Calculated properties

| Compound | Symmetry | System | Theory | Result |
|---|---|---|---|---|
| ScGaO3 | Pnma, #62 | +0.75% strain applied along the [001] axis | PET-MAD-S 1.6 (machine-learned potential) | energy relative to the unstrained cell 0.426 meV/atom; uniaxial stress, positive in tension 1.846 GPa |
| Au2CoSn | Fm-3m, #225 | - | MACE-MPA-0 (machine-learned potential) | lowest optical phonon at the zone centre (negative if imaginary) 75.01 cm⁻¹ |